Relaxed structures from a DFT study of Sc on B's site in BN (F-43m)

They can include metastable forms, forms that only their symmetry keeps from distorting, and reference structures, such as a clean host or a free molecule. Many lattices were held, and may come from another functional. Learned potentials proposed many of the starting structures, and made any amorphous part.

A supercell with the defect (107 B, 108 N and 1 Sc atoms), relaxed in r2SCAN:
216
Lattice="0 10.8294 0 -10.8294 0 0 0 0 10.8294" pbc="T T T"
B -7.214 0 0
B -3.615 0 0
B -5.415 1.808 0
B -8.974 1.856 0.035
B -7.2 3.629 0.004
B 0 3.615 0
B -9.021 5.415 0
B -5.415 5.415 0
B -1.808 5.415 0
B -3.629 7.201 0.004
B 0 7.214 0
B -5.415 9.021 0
B -1.855 8.974 0.034
N -6.314 0.905 0.905
N -2.712 0.9 0.9
N -4.516 2.711 0.904
N -0.9 2.712 0.9
N -8.077 2.752 0.909
N -9.924 4.516 0.905
N -6.308 4.522 0.905
N -2.712 4.515 0.904
N -8.118 6.314 0.904
N -4.522 6.308 0.904
N -0.905 6.314 0.905
N -9.93 8.117 0.9
N -6.314 8.118 0.904
N -2.752 8.078 0.909
N -8.117 9.93 0.9
N -4.516 9.924 0.905
N -9.74 1.09 1.091
N -1.088 9.741 1.088
B -5.415 0 1.808
B -7.199 1.817 1.817
B -3.612 1.807 1.806
B -9.012 3.631 1.817
B -5.412 3.614 1.808
B -1.806 3.612 1.806
B -7.215 5.418 1.808
B -3.614 5.412 1.808
B 0 5.415 1.808
B -9.023 7.217 1.806
B -5.418 7.215 1.808
B -1.817 7.199 1.817
B -7.217 9.023 1.806
B -3.63 9.012 1.817
B -8.974 0.034 1.856
B -10.795 1.856 1.856
B -0.034 8.974 1.855
B -1.855 10.795 1.855
N -4.516 0.904 2.712
N -0.9 0.9 2.713
N -6.308 2.715 2.715
N -2.707 2.707 2.707
N -8.115 4.521 2.715
N -4.512 4.512 2.71
N -0.904 4.515 2.712
N -9.925 6.314 2.712
N -6.317 6.317 2.71
N -2.715 6.308 2.715
N -8.122 8.122 2.707
N -4.521 8.114 2.715
N -9.93 9.93 2.712
N -6.314 9.925 2.712
N -8.077 0.908 2.752
N -9.921 2.752 2.752
N -0.908 8.078 2.752
N -2.752 9.921 2.752
B -7.2 0.004 3.629
B 0 0 3.615
B -9.012 1.818 3.631
B -5.412 1.808 3.614
B -1.806 1.807 3.612
B -10.826 3.629 3.629
B -7.215 3.615 3.615
B -3.61 3.611 3.61
B -9.021 5.418 3.614
B -5.415 5.415 3.612
B -1.808 5.412 3.614
B -7.219 7.219 3.61
B -3.615 7.215 3.615
B -0.004 7.201 3.629
B -9.023 9.023 3.612
B -5.418 9.021 3.614
B -1.817 9.012 3.63
B -3.629 10.826 3.629
N -9.924 0.905 4.516
N -6.308 0.904 4.522
N -2.712 0.904 4.516
N -8.115 2.715 4.521
N -4.512 2.71 4.512
N -0.904 2.712 4.516
N -9.925 4.522 4.522
N -6.315 4.514 4.514
N -2.71 4.512 4.512
N -8.119 6.317 4.512
N -4.514 6.315 4.514
N -0.904 6.308 4.522
N -9.925 8.118 4.516
N -6.317 8.119 4.512
N -2.715 8.114 4.521
N -8.118 9.925 4.516
N -4.522 9.925 4.522
N -0.905 9.924 4.516
B -9.021 0 5.415
B -5.415 0 5.415
B -1.808 0 5.415
B -7.215 1.808 5.418
B -3.614 1.808 5.411
B 0 1.808 5.415
B -9.021 3.614 5.418
B -5.415 3.612 5.415
B -1.808 3.614 5.412
B -7.218 5.415 5.415
B -3.612 5.415 5.415
B 0 5.415 5.415
B -9.021 7.215 5.412
B -5.415 7.218 5.415
B -1.808 7.215 5.418
B -7.215 9.021 5.412
B -3.614 9.021 5.418
B 0 9.021 5.415
N -8.118 0.904 6.314
N -4.522 0.904 6.308
N -0.905 0.905 6.314
N -9.925 2.711 6.314
N -6.317 2.71 6.317
N -2.715 2.715 6.308
N -8.119 4.512 6.317
N -4.514 4.514 6.315
N -0.904 4.522 6.308
N -9.925 6.307 6.308
N -6.315 6.315 6.315
N -2.71 6.317 6.317
N -8.115 8.114 6.308
N -4.512 8.119 6.317
N -0.904 8.118 6.314
N -9.924 9.924 6.314
N -6.308 9.925 6.308
N -2.712 9.925 6.314
B -3.629 0.004 7.2
B 0 0 7.214
B -9.023 1.807 7.217
B -5.418 1.808 7.215
B -1.817 1.818 7.198
B -7.219 3.611 7.219
B -3.615 3.615 7.215
B -0.004 3.629 7.2
B -9.021 5.412 7.215
B -5.415 5.415 7.218
B -1.808 5.418 7.215
B -10.826 7.2 7.2
B -7.215 7.215 7.215
B -3.61 7.219 7.219
B -9.012 9.012 7.199
B -5.412 9.021 7.215
B -1.806 9.023 7.217
B -7.2 10.826 7.2
N -9.93 0.899 8.118
N -6.314 0.904 8.118
N -2.752 0.909 8.077
N -8.122 2.707 8.122
N -4.521 2.715 8.115
N -0.909 2.752 8.077
N -9.925 4.515 8.118
N -6.317 4.512 8.119
N -2.715 4.521 8.115
N -8.115 6.308 8.115
N -4.512 6.317 8.119
N -0.904 6.314 8.118
N -9.921 8.077 8.077
N -6.308 8.114 8.115
N -2.707 8.122 8.122
N -8.077 9.921 8.077
N -4.516 9.925 8.118
N -0.899 9.93 8.117
B -5.415 0 9.021
B -1.856 0.034 8.974
B -7.217 1.806 9.023
B -3.631 1.818 9.012
B -0.035 1.856 8.974
B -9.023 3.612 9.023
B -5.418 3.614 9.021
B -1.817 3.631 9.012
B -7.215 5.412 9.021
B -3.614 5.418 9.021
B 0 5.415 9.021
B -9.012 7.199 9.012
B -5.411 7.215 9.021
B -1.806 7.217 9.023
B -10.795 8.973 8.974
B -7.199 9.012 9.012
B -3.612 9.023 9.023
B -8.973 10.795 8.974
N -1.091 1.09 9.74
N -9.74 9.739 9.74
N -8.118 0.899 9.93
N -4.516 0.905 9.924
N -9.93 2.712 9.93
N -6.314 2.711 9.925
N -2.753 2.752 9.921
N -8.118 4.515 9.925
N -4.522 4.522 9.925
N -0.905 4.516 9.924
N -9.924 6.313 9.924
N -6.308 6.307 9.925
N -2.712 6.314 9.925
N -8.077 8.077 9.921
N -4.516 8.118 9.925
N -0.9 8.117 9.93
N -6.314 9.924 9.924
N -2.712 9.93 9.93
Sc -10.827 0.002 10.827
B -1.856 1.856 10.795
B -3.629 3.629 10.826
B -7.2 7.2 10.826
B -8.974 8.973 10.796
